First-principles data

* clean NiAl(110) surface with an adsorbed Fe_2 cluster, lowest-energy geometry found, no chemical reaction with the support: r2SCAN+rVV10 (remark: this method missed its lab check) per-atom dissociation energy of the supported cluster into isolated adatoms 0.05 eV, binding energy of one atom to the rest of the adsorbed cluster, relative to an isolated adatom (positive if bound) 0.10 eV, E_form per atom (vs. bulk metal) 1.28 eV, Eb/n relative to isolated gas-phase atoms (positive = bound) 3.60 eV
* cluster of 4 bismuth atoms on hydroxylated monoclinic HfO2(-111) with 2.3 terminal OH per nm² and 2.3 bridging OH per nm², lowest-energy geometry found, no chemical reaction with the support: r2SCAN+rVV10 (remark: this method missed its lab check) per-atom dissociation energy of the supported cluster into isolated adatoms 1.53 eV, binding energy of one atom to the rest of the adsorbed cluster, relative to an isolated adatom (positive if bound) 2.50 eV, Eb/n relative to isolated gas-phase atoms (positive = bound) 2.20 eV, splitting energy into 2-atom + 2-atom adsorbed clusters 2.08 eV
* a 3-atom Mo cluster on bare Si(100), with buckled dimers (p(2×2)), lowest form found, unreacted with the surface: PBEsol (remark: the same calculation in r2SCAN+rVV10 missed its lab check; may include a change of the surface itself; an atom lies within the surface; the intact adatom is only metastable; rests on an intact structure that is metastable against reacting with the surface) per-atom dissociation energy of the supported cluster into isolated adatoms 0.13 eV, binding energy of one atom to the rest of the adsorbed cluster, relative to an isolated adatom (positive if bound) 0.58 eV
* Zn_4 cluster on low-cristobalite SiO2(101) with 4.9 single silanol groups per square nanometre, lowest-energy geometry found, no chemical reaction with the support: PBEsol (remark: the same calculation in r2SCAN+rVV10 missed its lab check) per-atom dissociation energy of the supported cluster into isolated adatoms 0.40 eV, binding energy of one atom to the rest of the adsorbed cluster, relative to an isolated adatom (positive if bound) 1.02 eV, E_form per atom (vs. bulk metal) 1.12 eV, Eb/n relative to isolated gas-phase atoms (positive = bound) 0.46 eV, splitting energy into 2-atom + 2-atom adsorbed clusters 1.30 eV
* 5-atom Zn cluster on the bare, p(2×2)-reconstructed Ge(100) surface with buckled dimers, lowest-energy geometry found, no chemical reaction with the support: r2SCAN+rVV10 (remark: this method missed its lab check) per-atom dissociation energy of the supported cluster into isolated adatoms 0.28 eV, E_form per atom (vs. bulk metal) 0.15 eV, Eb/n relative to isolated gas-phase atoms (positive = bound) 1.53 eV, splitting energy into 3-atom + 2-atom adsorbed clusters 0.47 eV
* Ir_5 on monolayer h-BN, lowest-energy geometry found, no chemical reaction with the support: rev-vdW-DF2 (remark: the same calculation in r2SCAN+rVV10 missed its lab check) per-atom dissociation energy of the supported cluster into isolated adatoms 2.95 eV
* adsorbed titanium cluster of 6 atoms on single-layer WS2, lowest-energy geometry found, no chemical reaction with the support: PBEsol (remark: the same calculation in r2SCAN+rVV10 missed its lab check; the intact adatom is only metastable; rests on an intact structure that is metastable against reacting with the surface) per-atom dissociation energy of the supported cluster into isolated adatoms 1.79 eV, binding energy of one atom to the rest of the adsorbed cluster, relative to an isolated adatom (positive if bound) 2.27 eV
* supported Sb_4 cluster on SiC(0001) (4H polytype, one terminal H on every top Si site), lowest-energy geometry found, no chemical reaction with the support: r2SCAN+rVV10 (remark: this method missed its lab check; rests on an intact structure that is metastable against reacting with the surface) per-atom dissociation energy of the supported cluster into isolated adatoms 2.23 eV, binding energy of one atom to the rest of the adsorbed cluster, relative to an isolated adatom (positive if bound) 3.76 eV
* clean TaC(100) surface with an adsorbed Mn_4 cluster, lowest-energy geometry found, no chemical reaction with the support: PBEsol (remark: the same calculation in r2SCAN+rVV10 missed its lab check) per-atom dissociation energy of the supported cluster into isolated adatoms 1.00 eV, binding energy of one atom to the rest of the adsorbed cluster, relative to an isolated adatom (positive if bound) 2.01 eV, Eb/n relative to isolated gas-phase atoms (positive = bound) 3.60 eV, splitting energy into 2-atom + 2-atom adsorbed clusters 1.77 eV
* clean IrO2(110) surface with an adsorbed Rh_2 cluster, lowest-energy geometry found, no chemical reaction with the support: PBEsol (remark: the same calculation in r2SCAN+rVV10 missed its lab check; may include a change of the surface itself; the thin slab distorts) per-atom dissociation energy of the supported cluster into isolated adatoms 0.73 eV, binding energy of one atom to the rest of the adsorbed cluster, relative to an isolated adatom (positive if bound) 1.46 eV, E_form per atom (vs. bulk metal) 1.66 eV, Eb/n relative to isolated gas-phase atoms (positive = bound) 5.01 eV
* 2-atom Fe cluster on the β-Si3N4(10-10) surface with NH2 and NH groups at 4.5 and 4.5 per nm², respectively, lowest-energy geometry found, no chemical reaction with the support: PBEsol (remark: the same calculation in r2SCAN+rVV10 missed its lab check; may include a change of the surface itself; rests on an intact structure that is metastable against reacting with the surface; the flat form isn't level) per-atom dissociation energy of the supported cluster into isolated adatoms 1.18 eV, binding energy of one atom to the rest of the adsorbed cluster, relative to an isolated adatom (positive if bound) 2.36 eV
* 5-atom In nucleus on an Ir(111) substrate, lowest-energy geometry found, no chemical reaction with the support: PBEsol (remark: the same calculation in r2SCAN+rVV10 missed its lab check) per-atom dissociation energy of the supported cluster into isolated adatoms 0.08 eV, Eb/n relative to isolated gas-phase atoms (positive = bound) 3.67 eV, splitting energy into 3-atom + 2-atom adsorbed clusters 0.12 eV
* clean GaAs(110) surface with an adsorbed W_3 cluster, lowest-energy configuration found, surface reaction allowed: rev-vdW-DF2 (remark: the same calculation in r2SCAN+rVV10 missed its lab check; may include a change of the surface itself; an atom lies within the surface; it reacts with the surface, and a lower structure may well be missing) per-atom dissociation energy of the supported cluster into isolated adatoms 0.75 eV
* adsorbed cobalt cluster of 2 atoms on single-layer MoTe2, lowest-energy geometry found, no chemical reaction with the support: r2SCAN+rVV10 (remark: this method missed its lab check; an atom lies within the surface; includes the cost of raising sunken adatoms to the surface; a much lower form may have been missed; rests on an intact structure that is metastable against reacting with the surface; the flat form isn't level) per-atom dissociation energy of the supported cluster into isolated adatoms -0.39 eV, binding energy of one atom to the rest of the adsorbed cluster, relative to an isolated adatom (positive if bound) -0.79 eV
* a 3-atom Re cluster on hydroxylated α-Al2O3(0001), with 15.3 bridging OH per nm², lowest form found, unreacted with the surface: r2SCAN+rVV10 (remark: this method missed its lab check) per-atom dissociation energy of the supported cluster into isolated adatoms 2.39 eV, E_form per atom (vs. bulk metal) 4.78 eV, Eb/n relative to isolated gas-phase atoms (positive = bound) 3.18 eV
* a 3-atom Ta cluster on θ-TaN(0001), with a full layer of NH in the places of the next N, lowest form found, including any reaction with the surface: RPBE (remark: the same calculation in r2SCAN+rVV10 missed its lab check; it reacts with the surface, and a lower structure may well be missing; an idealized termination) per-atom dissociation energy of the supported cluster into isolated adatoms 0.21 eV, E_form per atom (vs. bulk metal) -0.48 eV